{"compound": "CN-covered Si-terminated PtSi(011) (cell axes b < a < c)", "system": "in-plane cell area 1.58 nm²", "method": "r2SCAN+rVV10//rev-vdW-DF2", "remark": "not checked against measurements; the surface itself rearranges; lies above a mixture of thinner and denser layers in rev-vdW-DF2", "integral formation energy per adsorbate at 7.6 nm⁻² coverage, vs. CH₄(g), NH₃(g) and H₂(g) [eV]": 3.02}
{"compound": "TiO₂ in the α-PbO₂ structure with 1 Ti replaced by Be and 1 oxygen vacancy in a cell of 16 formula units", "system": "stress-free, lowest-energy arrangement identified", "method": "r2SCAN+rVV10", "remark": "this method missed its lab check; the rutile cell is partly reconstructed; the rutile cell can't hold a distortion that may lower it; the α-PbO2-type cell is partly reconstructed; these methods wrongly put other TiO2 phases below rutile; the α-PbO2-type cell's phonons weren't tested", "energy with the rutile phase taken as zero [meV per formula unit]": 11.8}
{"compound": "Si₂H₆* → SiH₃SiH₂* + H* on Si-terminated C54-TiSi₂(111) (8.8 preadsorbed Si/nm²)", "system": "in-plane cell area 1.36 nm²", "method": "r2SCAN+rVV10//rev-vdW-DF2", "remark": "not checked against measurements", "ΔrE for separately adsorbed species [eV]": -0.81}
{"compound": "amorphous In-Ga-Zn-O (In:Ga:Zn = 5:1:3)", "system": "O atom (neighbours Zn at 1.86 Å (which has 3 O), Zn at 2.03 Å (5 O), In at 2.18 Å (6 O), In at 2.22 Å (6 O); 3.01 Å from the defect) at an O vacancy holding one H (charge +1; as H on metal; the missing O was bonded to 1 Ga and 2 Zn; nearest metals Ga at 1.9 Å, Zn at 2.0 Å, Zn at 2.3 Å, In at 3.0 Å and Ga at 3.4 Å)", "method": "r²SCAN", "remark": "not checked against measurements; a learned potential made the glass; without the cell's charged background, about 0.2 eV higher per unit of positive charge; with the core hole its sign may differ", "O 1s BE shift (initial state only) vs. mean O BE of the defect-free film [eV]": 0.30, "initial-state O 1s core-level binding energy shift relative to the same atom in the defect-free structure [eV]": 0.46}